Within HSE06 on r²SCAN geometries, an O atom (bonded to 2 In and 3 Zn at 1.99 to 2.29 Å) in amorphous InZnO_x (In/Zn = 1/2) (pristine structure from quench run 4) (remark: such values missed their lab check; a learned potential made the glass) is found to have a ¹⁷O quadrupolar coupling constant C_Q of -2.66 MHz.